Calculated properties

Formula	Space group	System	Method	Result	experimental value
tetragonal BaHfN2	P4/nmm, No. 129	-	DFT-r2SCAN	volumetric mass density 7.96 g/cm3; signed distance to the hull of all other phases (positive above) -115 meV/atom; cohesive energy (E_coh) 6.09 eV atom⁻¹	-
V2CP MAX phase	-	-	DFT-r2SCAN	volumetric mass density 5.46 g/cm3; signed distance to the hull of all other phases (positive above) -21 meV/atom; cohesive energy (E_coh) 5.87 eV atom⁻¹; DOS(E_F) 0.41 per eV per atom	density = 5.38 g/cm³
tetragonal Na3AuTe	P4/nmm, No. 129	-	r²SCAN+rVV10	volumetric mass density 4.80 g/cm3; signed distance to the hull of all other phases (positive above) 71 meV/atom; cohesive energy (E_coh) 2.65 eV atom⁻¹; DOS(E_F) 0.02 per eV per atom	-
monoclinic LiWO3(OH)·H2O	P21, No. 4	-	r²SCAN+rVV10	volumetric mass density 4.88 g/cm3; signed distance to the hull of all other phases (positive above) 23 meV/atom; cohesive energy (E_coh) 4.91 eV atom⁻¹	-
trigonal lead bromochloride	P3m1, No. 156	-	rev-vdW-DF2	volumetric mass density 5.38 g/cm3; signed distance to the hull of all other phases (positive above) 64 meV/atom	-
rhombohedral CsSiH3	R3m, No. 160	-	DFT-r2SCAN	volumetric mass density 2.27 g/cm3; signed distance to the hull of all other phases (positive above) 67 meV/atom; cohesive energy (E_coh) 2.66 eV atom⁻¹	-
AgHg2SbBr2	I-42d	-	DFT-r2SCAN	volumetric mass density 6.41 g/cm3; signed distance to the hull of all other phases (positive above) 64 meV/atom; cohesive energy (E_coh) 1.79 eV atom⁻¹	-
tetragonal strontium stannate	I4/mcm, No. 140	-	DFT-r2SCAN	volumetric mass density 6.38 g/cm3; signed distance to the hull of all other phases (positive above) 7 meV/atom; cohesive energy (E_coh) 5.19 eV atom⁻¹	SrSnO3 (orthorhombic, Pnma): density = 6.56 g/cm³ (powder, X-ray density)
hexagonal RbCd(CO3)F	P-6, No. 174	-	DFT-r2SCAN	volumetric mass density 4.29 g/cm3; cohesive energy (E_coh) 4.62 eV atom⁻¹	-
Zr2Be2SiB	Pmmm	no spin	DFT-r2SCAN	volumetric mass density 5.03 g/cm3; cohesive energy (E_coh) 5.67 eV atom⁻¹; DOS(E_F) 0.253 per eV per atom	-
monoclinic scandium(III) selenide	C2/m, No. 12	-	DFT-r2SCAN	volumetric mass density 4.49 g/cm3; signed distance to the hull of all other phases (positive above) -98 meV/atom; cohesive energy (E_coh) 5.10 eV atom⁻¹	Sc2Se3 (Fddd): cohesive energy = 4.91 eV per atom (heats of formation); Sc2Se3 (Sc2S3 type, orthorhombic, Fddd): density = 4.55 g/cm³ (298 K)
cubic rubidium borohydride	F-43m, No. 216	-	r²SCAN+rVV10	volumetric mass density 2.06 g/cm3; cohesive energy (E_coh) 3.20 eV atom⁻¹	RbBH4 (cubic, Fm-3m): density = 1.92 g/cm³
orthorhombic BaIrIn2	Cmcm, No. 63	-	r²SCAN+rVV10	volumetric mass density 9.04 g/cm3; signed distance to the hull of all other phases (positive above) 4 meV/atom; cohesive energy (E_coh) 4.27 eV atom⁻¹; DOS(E_F) 0.46 per eV per atom	-
trigonal CsTl2Cl3	P-3m1, No. 164	-	DFT-r2SCAN	volumetric mass density 5.72 g/cm3; signed distance to the hull of all other phases (positive above) 9 meV/atom; cohesive energy (E_coh) 2.98 eV atom⁻¹	-
orthorhombic LuMnFe2Be2	Cmmm, No. 65	-	DFT-PBE	volumetric mass density 7.89 g/cm3; signed distance to the hull of all other phases (positive above) 109 meV/atom; cohesive energy (E_coh) 4.32 eV atom⁻¹; DOS(E_F) 0.79 per eV per atom	-
tetragonal KUO3F	I4mm, No. 107	-	r²SCAN+rVV10	volumetric mass density 4.80 g/cm3; signed distance to the hull of all other phases (positive above) 129 meV/atom; cohesive energy (E_coh) 5.82 eV atom⁻¹	-